Crystal & Space group & System & Method & Remark & Result \\
\hline
tetragonal ZrPd5As & P4/mmm & Ta_Zr defect, 1 in 4 & DFT (r2SCAN) & - & electronic density of states near the Fermi level (within about 0.4 eV) 0.410 states/eV per atom \\
cubic ordered Ta0.5Nb0.5W & F-43m & Ti_Nb defect, 1 in 8 & HISS & - & electronic density of states near the Fermi level (within about 0.4 eV) 0.630 states/eV per atom \\
Ca2AgIn5 & I4/mmm & neutral Ca vacancy, 32-atom cell & DFT (PBEsol) & - & electronic density of states near the Fermi level (within about 0.4 eV) 0.483 states/eV per atom \\
hexagonal La3HfBi5 & P63/mcm & - & optPBE-vdW & - & electronic density of states near the Fermi level (within about 0.4 eV) 0.337 states/eV per atom \\
Hf2PdSi2 & C2/m & As substituting for Si (next to 5 Hf, 3 Pd and 1 Si), 1 in 12 & DFT (PBEsol) & - & electronic density of states near the Fermi level (within about 0.4 eV) 0.426 states/eV per atom \\
triclinic Y6As2PS3 & P-1 & Va_Y[0] defect (next to 3 As and 3 S), 36-atom cell & r2SCAN-L & - & electronic density of states near the Fermi level (within about 0.4 eV) 0.272 states/eV per atom \\
orthorhombic Hf4C3O & Cmmm & Si_C defect (site 1 of 2), 1 in 12 & v2-sregTM & - & electronic density of states near the Fermi level (within about 0.4 eV) 0.233 states/eV per atom \\
hexagonal NbCoSi & P-62m & - & DFT (PBEsol) & - & electronic density of states near the Fermi level (within about 0.4 eV) 0.859 states/eV per atom \\
L12 AuCu3 & - & vanadium dopant on a Cu site, 1 in 24 & DFT (PBEsol) & - & electronic density of states near the Fermi level (within about 0.4 eV) 0.387 states/eV per atom; spin polarisation near the Fermi level 13.79 %; maximum atom-resolved spin moment 1.918 μ_B \\
RuP & C2/m & - & DFT (r2SCAN) & - & electronic density of states near the Fermi level (within about 0.4 eV) 0.416 states/eV per atom; polycrystalline shear modulus in the Voigt-Reuss-Hill approximation 50.34 GPa; Hill Young's modulus E_H 140.2 GPa; Poisson's ratio ν_H in the Hill approximation 0.393; isotropic aggregate V_P 5.949 km s⁻¹; transverse wave speed c_T in a polycrystalline solid 2.501 km s⁻¹ \\
CsCl-type YbPd & - & Va_Pd[0] defect, 32-atom cell & DFT (PBEsol) & doubtful: the average over energy may be far from the value at the Fermi level itself, and can even change the other way & electronic density of states near the Fermi level (within about 0.4 eV) 8.586 states/eV per atom \\
trigonal La6CoTe2 & P31m & Sr_La defect (13-fold site), 1 in 18 & DFT (r2SCAN) & - & electronic density of states near the Fermi level (within about 0.4 eV) 1.018 states/eV per atom \\
9R-BaRuO3 & R-3m & Lu substituting for Ru (site 1 of 2), 1 in 6 & DFT (PBEsol) & - & electronic density of states near the Fermi level (within about 0.4 eV) 0.582 states/eV per atom \\
tetragonal Co2PdCuO & P4/mmm & - & PBEsol+SOC & - & electronic density of states near the Fermi level (within about 0.4 eV) 1.062 states/eV per atom; maximum atom-resolved spin moment 1.337 μ_B; magnitude of the largest atomic orbital magnetic moment 0.057 μ_B \\
tetragonal Y2IrNiB2N2 & P-4m2 & - & DFT (r2SCAN) & - & electronic density of states near the Fermi level (within about 0.4 eV) 0.280 states/eV per atom \\
hexagonal PdCu6Zn & P-6m2 & Cd_Pd defect, 1 in 6 & DFT (r2SCAN) & - & electronic density of states near the Fermi level (within about 0.4 eV) 0.310 states/eV per atom \\
tetragonal CrIr2Rh & P4/mmm & - & r2SCAN+rVV10 & - & electronic density of states near the Fermi level (within about 0.4 eV) 0.764 states/eV per atom; spin polarisation near the Fermi level 32.70 %; maximum atom-resolved spin moment 2.394 μ_B \\
rhombohedral CaPdAgZn & R3m & - & DFT (r2SCAN) & - & electronic density of states near the Fermi level (within about 0.4 eV) 0.375 states/eV per atom \\
tetragonal Zr4AuAs & P4/mcc & Nb_Zr defect, 1 in 16 & hybrid DFT (HSE06) & - & electronic density of states near the Fermi level (within about 0.4 eV) 0.582 states/eV per atom \\
tetragonal Cu8Sb & I4/mmm & Va_Cu[0] defect (next to 11 Cu and 1 Sb), 27-atom cell & r2SCAN+SOC & - & electronic density of states near the Fermi level (within about 0.4 eV) 0.304 states/eV per atom \\
triclinic Sc6Ge2PS3 & P-1 & Se_S defect (site 1 of 2), 1 in 9 & hybrid DFT (HSE06) & - & electronic density of states near the Fermi level (within about 0.4 eV) 0.181 states/eV per atom \\
orthorhombic IrCuB & Fdd2 & Cu_i[0] defect, 24-atom cell & vdW-DF3-opt1 & - & electronic density of states near the Fermi level (within about 0.4 eV) 0.252 states/eV per atom \\
tetragonal ZrRhAl2 & P4/mmm & Zr_i[0] defect, 32-atom cell & hybrid DFT (HSE06) & - & electronic density of states near the Fermi level (within about 0.4 eV) 0.390 states/eV per atom \\
4H-niobium diselenide & P-6m2 & Si_Se defect (site 4 of 4), 3.12% Si & HSE06+D3(BJ) & doubtful: the cells may differ in a second way, such as a distortion that only some of them made, so their differences needn't come from the stated change & electronic density of states near the Fermi level (within about 0.4 eV) 0.462 states/eV per atom \\
monoclinic Sn3Si3CGe5 & Cm & As_Ge defect (site 1 of 5), 1 in 15 & DFT (r2SCAN) & - & electronic density of states near the Fermi level (within about 0.4 eV) 0.140 states/eV per atom \\
tetragonal AuAg2GeSe4 & I-4 & Sb_Ag defect (site 2 of 2), 1 in 8 & hybrid DFT (HSE06) & - & electronic density of states near the Fermi level (within about 0.4 eV) 0.364 states/eV per atom \\
monoclinic FeIr6Ga5 & C2/m & Ge_Ga defect (site 3 of 3), 1 in 10 & DFT (r2SCAN) & - & electronic density of states near the Fermi level (within about 0.4 eV) 0.542 states/eV per atom; spin polarisation near the Fermi level -18.99 %; net spin magnetization integrated over the cell 8.504 μ_B; maximum atom-resolved spin moment 3.354 μ_B \\
MnPdCu4 & F-43m & Re substituting for Mn, 1 in 4 & DFT (r2SCAN) & - & electronic density of states near the Fermi level (within about 0.4 eV) 0.450 states/eV per atom; spin polarisation near the Fermi level -13.87 %; net spin magnetization integrated over the cell 13.58 μ_B; maximum atom-resolved spin moment 4.291 μ_B \\
Mg14NiSn & P-6m2 & neutral Mg vacancy (next to 10 Mg and 2 Ni), 32-atom cell & DFT-LDA & - & electronic density of states near the Fermi level (within about 0.4 eV) 0.377 states/eV per atom \\
cubic Pt3In8Ga & Pm-3m & In_Pt[0] defect, 24-atom cell & DFT-LDA & - & electronic density of states near the Fermi level (within about 0.4 eV) 0.322 states/eV per atom \\
trigonal Ba3CaSn2O9 & P-3m1 & Va_Ba[0] defect (site 2 of 2), 30-atom cell & DFT (r2SCAN) & - & electronic density of states near the Fermi level (within about 0.4 eV) 0.972 states/eV per atom \\
Ta2SiGe3 & Amm2 & - & SCAN+rVV10 & - & electronic density of states near the Fermi level (within about 0.4 eV) 0.271 states/eV per atom \\